Computed values

Within r2SCAN+rVV10, CrSiSe<sub>3</sub> in R-3, rhombohedral is found to have a volume of 22.1 Å³/atom.

Within rev-vdW-DF2, DySbTe<sub>3</sub> in R3m, rhombohedral is found to have a density of 6.69 g/cm³ and an energy above competing phases of 34 meV/atom.

Au<sub>2</sub>GeO<sub>3</sub> in P2<sub>1</sub>2<sub>1</sub>2<sub>1</sub>, orthorhombic was studied in r2SCAN, averaged at 300 K, over all directions, where its mean hole mass equals 2.01 mₑ.

Within HSE06, KPrPdO<sub>3</sub> in C2/m, monoclinic (remark: 4f levels left out) is found to have a calculated band gap of 2.33 eV.

Within r²SCAN, Mn<sub>5</sub>GeB<sub>2</sub> in I4/mcm, tetragonal is found to have a bulk modulus of 126 GPa.

Within r²SCAN, Tm3AsS2 in Immm is found to have a volume of 21.0 Å³/atom.

Pb<sub>7</sub>HfSn<sub>8</sub>Te<sub>16</sub> in C2/m, monoclinic was studied in r2SCAN+rVV10, where its density equals 7.40 g/cm³, its energy above competing phases equals 73 meV/atom, its cohesive energy equals 3.36 eV/atom and its states at Fermi level equals 0.31 per eV per atom.

Bi<sub>3</sub>InNb<sub>12</sub>O<sub>36</sub> in Cm, monoclinic was studied in r2SCANh, where its energy of formation equals -2.62 eV/atom.

RhGe32Si31 in P-43m was studied in r²SCAN, where its shear modulus equals 54 GPa and its Young's modulus equals 134 GPa.

Within r2SCAN, against HSE06's band edges, Cu incorporated on the Pb sublattice (CuPb) in PbZrO<sub>3</sub> in Pbam, orthorhombic is found to have a defect's donor level, below the conduction-band bottom of 2.92 eV, a defect's acceptor level, above the valence-band top of 2.03 eV and a defect's deepest level, from the nearer band edge of 1.83 eV.

Within r2SCAN+rVV10, against HSE06's band edges, interstitial F in AgMg2GaTe4 in I-42m is found to have a defect's acceptor level, above the valence-band top of 0.45 eV and a defect's deepest level, from the nearer band edge of 0.45 eV.

Within r²SCAN, Y<sub>36</sub>TaW<sub>5</sub>O<sub>72</sub> in P-1, triclinic is found to have a density of 5.88 g/cm³, an energy above competing phases of 5 meV/atom, a cohesive energy of 7.15 eV/atom and a states at Fermi level of 0.20 per eV per atom.

Hg<sub>2</sub>CdTe<sub>2</sub>Se in Imm2, orthorhombic was studied in r2SCAN+rVV10, where its density equals 7.20 g/cm³, its energy above competing phases equals 35 meV/atom, its cohesive energy equals 2.07 eV/atom and its states at Fermi level equals 0.00 per eV per atom.

Within r²SCAN, interstitial N in Ta3Si in P42/n is found to have a binding energy of one added N atom of 1.15 eV, a volume that one added N atom takes up of 4.3 Å³ and a change of the cell's net moment with one N atom added of 0.00 μB.

Within DD-r2SCANH with spin-orbit coupling, RbCu<sub>2</sub>VS<sub>4</sub> in Ama2, orthorhombic is found to have an excess of the least direct gap over the band gap by DD-r2SCANH of 0.10 eV.

Cd<sub>8</sub>ZnBe<sub>7</sub>O<sub>16</sub> in I-4, tetragonal was studied in r2SCANh, where its calculated band gap with spin-orbit coupling equals 2.49 eV, its density equals 6.25 g/cm³ and its energy above competing phases equals 117 meV/atom.

A neutral O vacancy (VO) in ilmenite-type ZnGeO<sub>3</sub> in R-3, rhombohedral (O-rich) was studied in r²SCAN, where its defect formation energy equals 4.87 eV.

Sm<sub>2</sub>O<sub>2</sub>Te in I4/mmm, tetragonal was studied in r2SCAN+rVV10, where its energy of formation equals -3.27 eV/atom.

a BaLa<sub>4</sub>Ag<sub>5</sub>(001) slab in P4/mmm, tetragonal was studied in RPBE, where its adsorption energy of S by RPBE equals -2.593 eV.

Within the study of a defect in HSE06 (on r2SCAN+rVV10's structures), a H interstitial (H<sub>i</sub>) in Li<sub>4</sub>ZrO<sub>4</sub> in Cmcm, orthorhombic is found to have a defect's acceptor level by HSE06, above the valence-band top of 3.94 eV, a defect's deepest level by HSE06, from the nearer band edge of 2.21 eV and an interstitial hydrogen's donor level below the conduction-band bottom, by HSE06 of 2.21 eV.

W<sub>5</sub>Al in Cmmm, orthorhombic was studied in r²SCAN, where its density equals 16.68 g/cm³, its energy above competing phases equals 96 meV/atom, its cohesive energy equals 7.20 eV/atom and its states at Fermi level equals 0.42 per eV per atom.

Within r²SCAN, 6H-SiC in P6<sub>3</sub>mc, hexagonal (temperature: 300, carriers: electrons, doping: 19) is found to have a mobility of electrons at 300 K by AMSET along the second-best axis of 1839 cm²/(V s), a share of polar phonons in the pure crystal's scattering of electrons at 300 K of 47 %, a rate at which polar phonons scatter electrons in the pure crystal at 300 K of 1.3 per ps, a mobility with 10¹⁹ electrons per cm³ at 300 K by AMSET of 154 cm²/(V s), a conductivity with 10¹⁹ electrons per cm³ at 300 K by AMSET of 247 S/cm and a peak power factor with electrons at 300 K by AMSET along the best axis of 70.7 μW/(cm K²).

Interstitial P in BaCaSi in Pnma was studied in the study of a defect (r2SCAN, against HSE06's band edges), where its defect's formation energy in mid-gap, under the growth that favours it equals 2.09 eV and its interstitial's formation energy in mid-gap, from its element equals -0.56 eV.

warwickite-type MgGaO(BO<sub>3</sub>) was studied in HSE06, where its electronic permittivity equals 3.06, its lowest optical vibration at Γ equals 90 cm⁻¹ and its highest vibration at Γ, with the longitudinal shift equals 1516 cm⁻¹.